First-principles data

DFT-HSE06 predicts that the (10-10) surface of Au3Cu2Zn3 (space group P-62m) (6.0 Å film) has a work function of 4.36 eV.

DFT-r2SCAN predicts that a neutral tin vacancy (VSn) in CaCuSn (space group P31m, No. 157) (27-atom cell) has a density of states within about 0.4 eV of the Fermi level of 0.492 states/eV per atom.

DFT-r2SCAN gives LiMnZrS4 (space group Imma) a net moment of 0.57 μB per atom.

DFT-r2SCAN gives Al substituting for Sn in Sc4Au3Sn (space group R-3m) (1 in 4) a substitution energy of 0.19 eV.

DFT-r2SCAN predicts that RbAgCdSe2 (space group I-4m2) has a volume of 27.7 Å³ per atom.

SCAN gives a neutral Zr vacancy in ZrRuAl (space group P31m) (27-atom cell, from the pure elements) (remark: doubtful: it includes the strain energy of another functional's geometry) a defect formation energy of 4.13 eV.

HSE06+D3(BJ) predicts that a sheet of MgV2Cl6 (space group C2/m, No. 12) (1 layer) (remark: not the ground state) has an electron affinity of 2.22 eV.

DFT-r2SCAN gives SrFe2PAs (space group I4mm, No. 107) a lattice constant a of 3.842 Å and a lattice constant c of 11.61 Å.

DFT-HSE06 gives a neutral silicon vacancy (VSi) in Sc2Zn3Si (space group Fmmm, No. 69) (36-atom cell, from the pure elements) (remark: doubtful: it includes the strain energy of another functional's geometry) a defect formation energy of 2.20 eV.

DFT-HSE06 predicts that a neutral zinc antisite on the gold site (ZnAu) in RuAuZn2 (space group P4/mmm, No. 123) (32-atom cell) has a density of states within about 0.4 eV of the Fermi level of 0.256 states/eV per atom.

DFT-HSE06 predicts that a neutral hafnium antisite on the niobium site (HfNb) in Hf2NbAg (space group P4/mmm, No. 123) (32-atom cell, from the pure elements) (remark: doubtful: it includes the strain energy of another functional's geometry) has a defect formation energy of 0.38 eV.

DFT-r2SCAN predicts that substitutional oxygen on the fluorine site (OF) (2-fold site) in Rb2TiF5 (space group P4/mmm, No. 123) (1 in 20) has a substitution energy of -0.31 eV.

DFT-HSE06 predicts that substitutional mercury on the zinc site (HgZn) (site 1 of 3) in Sr2PdAg3Zn4 (space group P-4m2, No. 115) (25% Hg) has a density of states within about 0.4 eV of the Fermi level of 0.407 states/eV per atom.

DFT-r2SCAN predicts that a (101)-oriented surface of Th2Ge (space group I4/mcm, No. 140) (6.9 Å film) has a density of states within about 0.2 eV of the Fermi level of 1.062 states/eV per atom.

EAM (force field) gives Co9Ag7 (space group P3m1, No. 156) a shear modulus (Hill average) of 48.09 GPa, a Young's modulus (Hill average) of 129.8 GPa, an elastic constant C11 of 215.2 GPa, an elastic constant C12 of 124.1 GPa, an elastic constant C13 of 96.81 GPa and an elastic constant C33 of 230.0 GPa.

MACE-MPA-0 (machine-learned potential) gives CrCo (space group Pmma, No. 51) an energy of formation of 0.06 eV per atom.

revPBE0 gives substitutional arsenic on the tellurium site (AsTe) (5-fold site) in CsRbTe3 (space group Cc, No. 9) (1 in 18) (remark: doubtful) a calculated widest gap near the Fermi level of 1.632 eV and a calculated gap between filled and empty levels of 1.632 eV.

r²SCAN+SOC predicts that a (101)-oriented surface of Sc5PdGa4 (space group P4/mmm, No. 123) (13.0 Å film) has a density of states within about 0.2 eV of the Fermi level of 0.603 states/eV per atom.

DFT-r2SCAN predicts that WNiIrCo (space group Ama2, No. 40) (remark: doubtful) has an elastic Debye temperature of 405.5 K.

DFT-r2SCAN gives LiUFe4P4 (space group Cmmm, No. 65) a lattice constant a of 5.343 Å, a lattice constant b of 9.081 Å and a lattice constant c of 5.321 Å.

vdW-DF3-opt2 gives a (10-10)-oriented surface of Sr3AuIn3Ge2 (space group P-62m, No. 189) (13.0 Å film) (remark: doubtful: it includes the strain energy of another functional's geometry) a surface energy of 0.84 J/m².

MS0 gives B6P5Sb (space group Cm, No. 8) a calculated widest gap near the Fermi level of 0.970 eV and a calculated gap between filled and empty levels of 0.970 eV.

DFT-PBEsol predicts that a (100)-oriented surface of Ti2RuB2 (space group P4/mbm, No. 127) (8.7 Å film) has a density of states within about 0.2 eV of the Fermi level of 0.726 states/eV per atom.

DFT-PBEsol predicts that substitutional niobium on the vanadium site (Nb_{V}) in VMnCoSi (space group F-43m, No. 216) (1 in 8) has a density of states within about 0.4 eV of the Fermi level of 0.830 states/eV per atom, a spin polarisation near the Fermi level of 45.99 %, a net spin moment of the cell of 7.372 μB and a largest spin moment on one atom of 0.684 μB.

HISS predicts that a (11-20)-oriented surface of AcCuTeO6 (space group P312, No. 149) (10.4 Å film) has a net moment of 0.11 μB per atom.

DFT-HSE06 predicts that a neutral Al interstitial in CoAl2 (space group P4/mmm) (24-atom cell, Al-rich) (remark: doubtful: it includes the strain energy of another functional's geometry) has a defect formation energy of 1.41 eV.

DFT-r2SCAN predicts that substitutional scandium on the calcium site (ScCa) in CaPd6Bi (space group P4/mmm, No. 123) (1 in 4) has a density of states within about 0.4 eV of the Fermi level of 0.457 states/eV per atom.

DFT-r2SCAN predicts that substitutional scandium on the tin site (ScSn) in Cu2HgSnTe4 (space group I-42m, No. 121) (1 in 4) has a substitution energy of -2.00 eV.

DFT-HSE06 gives the (10-10) surface of MgAgCl3 (space group P-31m) (5.7 Å film) a calculated band gap of 4.78 eV.

PBEsol+DMFT gives Cu substituting for Ni in Ru2PtNiAl4 (space group P4/mmm) (1 in 4) a largest lasting moment of a d shell in the paramagnet of 0.051 μB and a largest instantaneous moment of a d shell of 1.347 μB.

DFT-r2SCAN gives substitutional germanium on the bismuth site (GeBi) in Ba2Bi2O2Se3 (space group C2/m, No. 12) (1 in 6) a lattice constant a of 14.00 Å, a lattice constant b of 4.167 Å, a lattice constant c of 9.953 Å, a mean distance from the doped site to its nearest neighbour of 1.776 Å and a change in volume per atom of -1.303 %.

DFT-PBEsol gives KSr2RuO5 (space group Immm, No. 71) (remark: not the ground state) a density of states within about 0.2 eV of the Fermi level of 0.344 states/eV per atom, a spin polarisation near the Fermi level of 7.19 % and a largest spin moment on one atom of 1.242 μB.